Formula & Space group & Case & Theory & Remark & Net moment [μB/atom] \\
\hline
SrZrFe4 & F-43m & at 8 GPa & PBE & doubtful & 1.12 \\